Calculated properties

Task: estimate the DFT-PBE result for PtPdNi2 (I4/mmm) (same cell size and shape as CoPdNi2).
Answer: Drude plasma energy (along c) 5.812 eV, resistivity times mean free path, ρλ (mean over directions) 5.370 10⁻¹⁶ Ω m², resistivity times mean free path, ρλ (in the basal plane) 4.971 10⁻¹⁶ Ω m² and resistivity times mean free path, ρλ (along c) 6.398 10⁻¹⁶ Ω m²